DFT results

## hexagonal ThAl3 (P6_3/mmc, hexagonal)
DFT-r2SCAN results
calculated band-gap energy: 0.00 eV
lab value: band gap = 0 eV (a metal, no gap)

## monoclinic YMoN3 (C2/c, monoclinic)
DFT-HSE06 results
calculated band-gap energy: 2.98 eV

## orthorhombic Pd7Se4 (P2_12_12, orthorhombic)
DFT-r2SCAN results
calculated band-gap energy: 0.00 eV

## monoclinic NiSnSb (P2_1/c, monoclinic)
DFT-r2SCAN results
calculated band-gap energy: 0.00 eV

## B2 IrGa
DFT-r2SCAN results
calculated band-gap energy: 0.00 eV

## cubic TiMo3N4 (Pm-3m, cubic)
DFT-r2SCAN results
calculated band-gap energy: 0.00 eV

## Rb2AgNbSe4 (Fddd)
GW (G0W0@HSE06) results
calculated band-gap energy: 3.32 eV

## monoclinic potassium perrhenate (P2_1/c, monoclinic)
DFT-HSE06 results
calculated band-gap energy: 5.91 eV

## triclinic NaCaP3O9 (P-1, triclinic)
DFT-HSE06 results
calculated band-gap energy: 7.60 eV

## Sr3GeN3 (R-3)
DFT-HSE06 results
calculated band-gap energy: 0.79 eV

## monoclinic Cd2Ge2As3P (C2, monoclinic)
QSGW results
calculated band-gap energy: 0.88 eV

## cubic calcium titanate
DFT-r2SCAN results
calculated band-gap energy: 2.31 eV
lab value: CaTiO3 (Pnma): band gap = 3.6 eV (approximate)

## GeSiS3 (P21/c)
DFT-HSE06 results
calculated band-gap energy: 3.15 eV

## monoclinic Ba5SiO4Cl6 (C2/c, monoclinic)
DFT-HSE06 results
calculated band-gap energy: 6.22 eV

## trigonal Ca2SF2 (P-3m1, trigonal)
DFT-r2SCAN results
calculated band-gap energy: 4.04 eV

## trigonal NaSnSbTe3 (P3m1, trigonal)
r²SCAN+rVV10 results
calculated band-gap energy: 0.58 eV

## tetragonal Co8Zn (I4/mmm, tetragonal)
DFT-r2SCAN results
calculated band-gap energy: 0.00 eV

## rhombohedral CdAl4Sb4S (R3m, rhombohedral)
DFT-HSE06 results
calculated band-gap energy: 1.35 eV

## tetragonal Ga2GeTe (I-42d, tetragonal)
DFT-HSE06 results
calculated band-gap energy: 1.13 eV

## sphalerite (zinc sulfide)
DFT-HSE06 results
calculated band-gap energy: 3.38 eV
lab value: band gap = 3.54 eV (zincblende, 300 K, direct)

## rhombohedral ZnAlAsS (R3m, rhombohedral)
DD-RSH-CAM with spin-orbit coupling results
calculated band-gap energy: 2.55 eV

## tetragonal Ag2InAlSe4 (I-4, tetragonal)
HSE06+D3 results
calculated band-gap energy: 1.70 eV

## chalcopyrite CuGaTe2 (I-42d)
DFT-HSE06 results
calculated band-gap energy: 1.39 eV
lab value: band gap = 1.18 eV (chalcopyrite)

## monoclinic GaAlAsP (Cc, monoclinic)
DFT-HSE06 results
calculated band-gap energy: 2.13 eV

## tetragonal Sr2RuNbO6 (I4/m, tetragonal)
DFT-r2SCAN results
calculated band-gap energy: 0.00 eV

## monoclinic OsSbTe (P2_1/c, monoclinic)
DFT-HSE06 results
calculated band-gap energy: 1.45 eV

## Na8Al6Si6O25 (R3)
DFT-HSE06 results
calculated band-gap energy: 3.23 eV

## triclinic LiV3O6 (P1, triclinic)
r²SCAN+U+rVV10 results
calculated band-gap energy: 0.98 eV

## orthorhombic Sr2SnS4 (Ama2, orthorhombic)
DD-RSH-CAM with spin-orbit coupling results
calculated band-gap energy: 4.29 eV

## triclinic Pr2Mo4O15 (P-1, triclinic)
DFT-HSE06 results
remark: 4f levels left out
calculated band-gap energy: 4.41 eV

## orthorhombic InAsSe3 (Cmc2_1, orthorhombic)
G0W0 with spin-orbit coupling results
calculated band-gap energy: 1.03 eV

## orthorhombic Zr3WN6 (Cmc2_1, orthorhombic)
an optimally tuned hybrid with spin-orbit coupling results
calculated band-gap energy: 2.44 eV